According to B3LYP-D4/C-PCM, the fourth intermediate in the aqueous cleavage of the Si-N bond of Si(NH2)3-NHSi(OH)3 (a cluster model of silicon nitride) by OH⁻ (3 further explicit waters, etchant at 1 mol/L, associative path; at this point: adduct) has a d(Si–N) for the bond to the leaving group of 2.025 Å, a d(Si–O) of the new bond of 1.615 Å and an angle of the new bond relative to the bond to the leaving group of 93 degrees.
According to ωB97X-D3(BJ), gaseous Hacac⁺ (doublet, cation of: acetylacetone (enol)) has a Hirshfeld spin population of the CH fragment of 0.60 and a Hirshfeld spin population on the O atom not bonded to H of 0.15.
At the optB88-vdW//r2SCAN+rVV10 level, the reaction Ru(PhEt)(Et-chd) → Ru(PhEt)* + Et-chd (Ru(PhEt)(Et-chd) = (1-ethyl-1,4-cyclohexadiene)(ethylbenzene)ruthenium) at a full inhibitor layer of acetylacetone (enol) (bound by Hacac + NH2* → C5H7O2* + NH3; 3.4 per nm²) on amorphous Si$_3$N$_4$ surface with 4.3 NH$_2$ nm⁻² and 4.3 NH nm⁻² (lateral cell area: 1.16 nm²) (remark: not checked against measurements; crowded by its periodic images; from a constrained structure, not a true saddle; its edge-sharing tetrahedra may be unusually reactive; one patch of a glass that a learned potential made; the slab has a lower form) shows an E$_{TS}$ − E$_{IS}$, with the adsorbed state as initial state (IS) of 5.71 eV.
According to one-shot HSE06 on r2SCAN+rVV10 orbitals and geometries, a free-standing (100) film of 6 cation layers cut from monoclinic (P21/c) ZrO2 (1×2 cell, bare) (remark: not checked against measurements) has a γ$_{surf}$ (mean of both faces) of 1.6 J/m2 and a relative energy ΔE referenced to monoclinic P21/c bulk of 468.0 meV per cation.
According to r2SCAN, an O atom (neighbours Ga at 1.82 Å (which has 4 O), Zn at 2.04 Å (3 O), In at 2.10 Å (5 O); 2.38 Å from the defect) at an O vacancy (charge +2; the missing O was bonded to 2 In, 1 Ga and 1 Zn; nearest metals Zn at 1.8 Å, Ga at 2.5 Å, In at 2.6 Å, In at 2.7 Å and Zn at 3.5 Å) in amorphous multicomponent oxide with In, Ga and Zn cations in a mole ratio of 4:2:3 (remark: such values missed their lab check; a learned potential made the glass; the structure isn't a minimum in HSE06) has a C_Q(¹⁷O) of 4.47 MHz and an EFG tensor asymmetry of 0.15.
According to transition-state theory with Eckart tunneling on ωB97M-V//ωB97X-D3(BJ), the homogeneous gas reaction in which Nb(CH$_3$O)$_5$ and Si$_2$H$_6$ swap ligands to yield NbH(CH$_3$O)$_4$ and CH$_3$OSiH$_2$SiH$_3$ (remark: not checked against measurements) has a base-10 logarithm of the high-pressure-limit probability of reaction per collision at 100 °C of -10.4, a base-10 logarithm of the high-pressure-limit probability of reaction per collision at 200 °C of -9.6, a base-10 logarithm of the high-pressure-limit probability of reaction per collision at 300 °C of -9.0 and a base-10 logarithm of the high-pressure-limit probability of reaction per collision at 400 °C of -8.6.
At the r2SCAN+rVV10 level, pseudomorphic nickel on rhodium (111) (3-monolayer film) (remark: the slab's magnetism may be an artefact) shows a WF of 4.47 eV, a nearest-neighbour distance between first-layer atoms and substrate Rh atoms of 2.57 Å, a QTAIM (Bader) charge per atom of the first layer of 0.08 e, an absolute value of the Hirshfeld-projected spin moment per atom, top layer of 0.89 Bohr magnetons and an E$_d$ − E$_F$ of the surface layer of -1.65 eV.
At the harmonic transition-state theory on RPBE//rev-vdW-DF2 level, the surface reaction Ta(NH$_3$)Cl$_3$(a) → Ta(NH$_3$)Cl$_2$(a) + Cl(a) on the N termination of ε-TaN(10$\bar{1}$1) shows a log₁₀ of the forward rate constant k$_f$ (s⁻¹) at 200 °C of 10.8, a log₁₀ of the forward rate constant k$_f$ (s⁻¹) at 300 °C of 11.1, a log₁₀ of the forward rate constant k$_f$ (s⁻¹) at 400 °C of 11.3 and a log10 of the reverse rate constant in s⁻¹ at 300 °C, per site at unit coverages of 4.5.
At the r2SCAN level, N at the Cu(111)/TiN(111) coincidence interface with Ti-terminated TiN (interfacial solute density of one atom per 0.66 nm², 4:3 surface cells in coincidence at 30°, TiN side strained by -2.4% and -2.4%) (remark: this method missed its lab check; an idealized interface, with no sites tried inside the TiN; the conductor would break within itself first) shows a solute-induced change in the work of separation per solute atom in the Rice-Wang model, solute on the TiN side after fracture (negative = embrittling) of -1.40 eV and a change in interfacial work of separation ΔW$_{sep}$ per area, solute on the TiN side after fracture of -0.34 J/m2.
According to r2SCAN+rVV10, a wurtzite Al$_{0.67}$Sc$_{0.33}$N(0001) film sandwiched between N-terminated ZrN(111) electrodes under short-circuit conditions (ferroelectric: 8 cation layers, single domain, ordering: zigzag minority-cation chains, electrodes: rock-salt ZrN strained to the ferroelectric, interfaces: abrupt) (remark: not checked against measurements; an electrode reconstructed) has a ratio of the out-of-plane polarization in the middle of the film to that of the bulk of 96 %.
According to r2SCAN, the fluorine-vacancy pair (FO–VO) in theta-aluminium oxide (lowest-energy configuration for each charge state) (remark: the supercell may bias an open shell's anisotropy; not checked against measurements) has a slope of the defect formation energy versus biaxial strain in the (001) plane (tensile positive) for charge state 0 of 46 meV/% and a slope of defect formation energy vs. axial tensile strain, uniaxial stress in the [100] direction, q = 0 of -13 meV/%.
At the r2SCAN on r2SCAN+rVV10 geometries level, a surface O atom (bonded to Zn and Ga, and to Al of the adsorbate; 0.4 Å below the adsorbate-free surface's top heavy atom) beside intact adsorbed AlMe2(OiPr) on OH-terminated amorphous InGaZnO$_4$ (6.9 OH nm⁻²) (θ = 0.86 nm⁻²) (remark: one small patch, and a learned potential made the glass; the surface is metastable, as it has a lower form; a bond of the surface opens) shows a net Bader charge of the oxygen atom in the ground state of -1.42 e and a final-state Bader charge of O, including the core-hole charge of -0.85 e.
According to transition-state theory on r2SCAN+rVV10, the reaction Ti-O + NH3 → Ti-NH2 + H-O of one molecule with one Ti-O bond in TiO$_2$ in non-crystalline form (one site chosen for a low-lying TS, d(Ti–O) = 1.78 Å, ∠Ti–O–Ti = 131°, 5 O on the attacked Ti, 2 Ti on the leaving O) (remark: not checked against measurements; a learned potential made the glass; other bonds change too; the search is unsure in glasses with a metal; the attacked bond doesn't fully break; no tunnelling or back reaction) has a base-10 logarithm of the unimolecular rate constant in s⁻¹ for reaction of the pre-reactive complex at 400 °C of 5.4, a log10(r/s⁻¹) for the per-bond rate r at 400 °C and an equilibrium gas pressure of 1 bar of 1.0, a base-10 logarithm of the unimolecular rate constant in s⁻¹ for reaction of the pre-reactive complex at 900 °C of 8.5 and a log10(r/s⁻¹) for the per-bond rate r at 900 °C and an equilibrium gas pressure of 1 bar of 2.6.
At the r2SCAN level, cleavage along a (111) plane doped with Mg at Si sites in cubic elemental silicon in Fd$\bar{3}$m (Mg coverage 1.95 atoms nm⁻² or 1 per 4 primitive 1×1 cells, no net cell charge, cleavage through a 2.36 Å interlayer gap) (remark: not checked against measurements) shows a change in the work of rigid separation from the pure host value, per magnesium atom of -1.42 eV, a maximum traction under rigid separation of 19.2 GPa and a relative change in maximum cleavage stress compared with the pristine crystal of -13.5 %.
According to transition-state theory on optB88-vdW//r2SCAN+rVV10, tricarbonyl(1,3-cyclohexadiene)ruthenium adsorbed on Pt(111) (clean surface) (lateral cell area: 1.07 nm²) (remark: not checked against measurements; its electronic state is in doubt; the adsorbed molecule has a nearly broken bond) has an Arrhenius activation energy of molecular desorption at 250 °C of 2.44 eV, a log10 k$_{des}$ (k$_{des}$ in s⁻¹) for desorption of the intact molecule at 150 °C of -9.0, a log10 k$_{des}$ (k$_{des}$ in s⁻¹) for desorption of the intact molecule at 250 °C of -3.4, a log10 k$_{des}$ (k$_{des}$ in s⁻¹) for desorption of the intact molecule at 350 °C of 0.3 and a log10 k$_{des}$ (k$_{des}$ in s⁻¹) for desorption of the intact molecule at 450 °C of 3.0.
According to detailed balance with unit sticking on r2SCAN+rVV10//rev-vdW-DF2, CH$_3$CH(CH$_3$)CH$_3$ on Al/Rh-terminated RhAl(110) (remark: the same calculation in rev-vdW-DF2 missed its lab check on binding energies) has a log10 k$_{des}$ (s⁻¹) at 200 °C of 9.7, a log10 k$_{des}$ (s⁻¹) at 300 °C of 10.7 and a log10 k$_{des}$ (s⁻¹) at 400 °C of 11.3.
According to r2SCAN, an interstitial O2 molecule in amorphous In-Zn oxide (In:Zn = 1:1) (at a site beside a void where it rests at charge 0 as a triplet O2 molecule, with O bonded to In at 2.39 Å, and O bonded to In at 2.64 Å, Fermi level at the conduction band minimum, against O2 gas) (remark: a learned potential made the glass; not checked against measurements, and a related check on crystals missed; without dispersion; one site in one model) has a formation energy in charge state 0 of 1.06 eV, a formation energy in charge state -1 of 0.63 eV and a formation energy in charge state -2 of 0.49 eV.
According to r2SCAN, an unsaturated bond on a Si atom bonded to three N atoms, close to the interface of Si$_3$N$_4$ on the polar faces of GaN (1.0 Å into the amorphous Si3N4 from interface 2, the N face, (000-1), of GaN against Si3N4, total charge 0, reaction: Si-H → bare Si + H on a nearby anion) (remark: one path at one site in one model; the bonds that change differ from those named; only H's modes are counted; not checked against measurements) has a ZPE correction to the forward barrier (H) of -0.084 eV, a ZPE correction to the forward barrier (D) of -0.059 eV, a ΔZPE of the reverse barrier with hydrogen of -0.151 eV, a ZPE correction to the reverse activation energy (D) of -0.107 eV, a zero-point energy contribution to ΔE of reaction, with hydrogen of 0.067 eV and a zero-point energy correction to the reaction energy, with deuterium of 0.048 eV.
At the PBEsol ΔSCF on r2SCAN+rVV10 geometries level, a surface O atom (bonded to Si, and to W of the adsorbate; 0.8 Å below the adsorbate-free surface's top heavy atom) beside reacted WF6 (split into F5W (on O) and F (on Si)) on dried amorphous SiO2, with strained, exposed Si and 1.4 free OH per nm² (coverage 0.69 per nm²) (remark: its lab check passed, but had no case like this; one small patch, and a learned potential made the glass; the surface is metastable, as it has a lower form; other products may be lower) shows an O 1s binding energy (referenced to the vacuum level of the adsorbate-free surface, calibrated to one measured line) of 538.52 eV and an O 1s BE shift from the substrate signal of 0.35 eV.
At the r2SCAN on HSE06 geometries level, an iron substitutional on silicon (FeSi) in 4H-carborundum (4H polytype, charge -2, spin 2, on the hexagonal site of Si, about Cs symmetry, nucleus: Si with 4 C at 1.82 to 1.91 Å, 3.07 Å from the atom with the most spin, mean of 2 alike, the lower in isotropic coupling's size of 2 such) (remark: sensitive to the k-mesh) shows a N↑ − N↓ in the atom's Voronoi cell of 0.016 electrons.
At the PBEsol on r2SCAN+rVV10 geometries level, a substrate-free film of 10 cation planes cut parallel to (110) from a halite-type GaN crystal (Fm-3m) (adsorbate-free) (remark: not checked against measurements) shows an energy of the crystal that it was cut from relative to the bulk wurtzite (P63mc) phase of 873.2 meV per cation.
At the a collision-limit estimate on ωB97M-V//PBE0-D3(BJ) level, the gas-phase reaction B(hmds)3 → B(hmds)2 + hmds (hmds: bis(trimethylsilyl)amido) (remark: not checked against measurements) shows an upper-bound log10 k(p→∞) at 200 °C, with k in s⁻¹ of -25.4, an upper-bound log10 k(p→∞) at 300 °C, with k in s⁻¹ of -16.6 and an upper-bound log10 k(p→∞) at 400 °C, with k in s⁻¹ of -10.4.
According to RPBE on r2SCAN+rVV10 geometries, isolated Mg atom on defective free-standing ML 1T-ZrS$_2$ (one V_S, upper S sublayer) (remark: not checked against measurements) has a penetration barrier from above, relative to the landing site of 2.10 eV and a permeation barrier through the sheet from the lower side, relative to the adsorption site where the atom lands of 2.06 eV.
At the PBE0-D3(BJ) on r2SCAN+rVV10 geometries level, the reaction Si-Si + HF → Si-F + H-Si of one molecule with one Si-Si bond in amorphous SiOₓ with x = 1.5 (modelled as Si44O66) (at one 2.33 Å bond picked for a low transition state, with the attacked Si bonded to 2 O and 2 Si, and the leaving Si to 2 O and 2 Si at angles of 101°, 111° and 122° to the bond) (remark: the same calculation in r2SCAN+rVV10 missed its lab check on reaction energies; the glass is a bond-switching model) shows a ΔE$_{rxn}$ (vs. free molecule + empty glass, negative = favourable) of -0.75 eV.